Computed values

KCr5O8 (space group C2/m) by r2SCAN+U → K-site V$_{zz}$ 2.83 ×10²¹ V/m², EFG asymmetry parameter η at the K site 0.96, magnitude of e²qQ/h at the K site 4.12 MHz, highest ν$_{NQR}$(K) 2.35 MHz
Y$_2$RhPtSi$_4$ (space group Amm2, orthorhombic) by r2SCAN → Y 4d partial density of states at the Fermi level per eV per Y atom 0.45, Rh 4d partial density of states at the Fermi level per eV per Rh atom 0.28, Pt 5d partial density of states at the Fermi level per eV per Pt atom 0.16, Si 3p partial density of states at the Fermi level per eV per Si atom 0.21
MgV3O8 (space group P21/c) by r2SCAN+U shifted to the HSE06 gap → photon energy at which the direct absorption coefficient reaches 1 μm⁻¹ 3.01 eV, calculated absorption threshold measured from the band-gap energy 0.07 eV, photon energy at which the direct absorption coefficient reaches 10 μm⁻¹ 4.64 eV, absorption coefficient at 589 nm from direct transitions 0.00 per μm, photovoltaic efficiency limit of a 0.5 μm film from direct optical transitions 4.4 %
Sr$_2$Am(PO$_4$)$_2$ (space group R$\bar{3}$m, rhombohedral) by r2SCAN → volume 12.9 A^3/atom
Bi$_6$SnSe$_{10}$ (space group R$\bar{3}$m, rhombohedral), 119Sn Mössbauer parameters by r2SCAN+rVV10 → isomeric shift of Sn referred to CaSnO$_3$ or SnO$_2$ 3.74 mm/s, quadrupole splitting ΔE$_Q$ of Sn 0.01 mm/s, Sn-site V$_{zz}$ -0.113 ×10²¹ V/m², EFG asymmetry parameter η at the Sn site 0.00
La$_3$Ag$_4$Ga$_4$ (space group Immm, orthorhombic) by r2SCAN → C11 68.8 GPa, C12 50.5 GPa, C13 71.2 GPa, C22 129 GPa, C23 54.6 GPa, C33 117 GPa
Rb5NaAs2 (space group P63/mmc) by r2SCAN+rVV10 shifted to the HSE06 gap → refractive index perpendicular to the c axis at 589 nm 2.54, n (E ∥ c, λ = 589 nm) 2.40
Li$_3$Tc$_2$O$_6$ (space group C2/m, monoclinic) by HSE06 → calculated band gap 0.56 eV
Ca$_2$NiP$_2$ (space group C2/m, monoclinic) by r2SCAN → mean ε2 over 800–2500 nm (interband only, no Drude term) 9.6
CsLi2I3 (space group P-4m2) by r2SCAN+rVV10 shifted to the HSE06 gap → photon energy at which the direct absorption coefficient reaches 1 μm⁻¹ 5.23 eV, calculated absorption threshold measured from the band-gap energy 0.08 eV, photon energy at which the direct absorption coefficient reaches 10 μm⁻¹ 5.89 eV, absorption coefficient at 589 nm from direct transitions 0.00 per μm, photovoltaic efficiency limit of a 0.5 μm film from direct optical transitions 0.0 %
SrPd$_{12}$P$_6$ (space group R$\bar{3}$m, rhombohedral) by r2SCAN → ΔE$_f$ -0.55 eV/atom
Na$_2$Mn$_3$PuS$_6$ (space group C2/m, monoclinic) by r2SCAN → n-type DOS effective mass 6.8 m₀, CB effective density of states at 300 K 4.5e+20 cm⁻³, spacing of the two lowest conduction bands in the spin channel of the CBM 0.20 eV, hole effective mass 2.3 m₀, hole DOS mass m$_{dh}$ 4.8 m₀, effective density of states in the valence band at 300 K 2.6e+20 cm⁻³
Y$_2$Ir$_3$Al$_9$ (space group Cmcm, orthorhombic) by r2SCAN → ΔE$_f$ -0.94 eV/atom
K2VTe3O12 (space group R-3m) by r2SCAN shifted to the HSE06 gap → calculated absorption threshold measured from the band-gap energy 0.10 eV, photon energy at which the direct absorption coefficient reaches 10 μm⁻¹ 3.44 eV, absorption coefficient at 589 nm from direct transitions 0.00 per μm, photovoltaic efficiency limit of a 0.5 μm film from direct optical transitions 6.8 %
Sc$_3$Ru$_4$Sn (space group R$\bar{3}$m, rhombohedral) by r2SCAN → small-sphere absorption in water over the 400–700 nm range 12 μm²/μm³, small-sphere absorption in water over the 700–1350 nm range 9.1 μm²/μm³
KPb$_2$Br$_5$ (space group I4/mcm, tetragonal) by r2SCAN+rVV10 → bandgap pressure coefficient α$_P$ -44.1 meV/GPa, calculated V(dE_g/dV) 0.93 eV, calculated dE_g^dir/d ln V 2.02 eV, bulk modulus −V(∂P/∂V) 21.0 GPa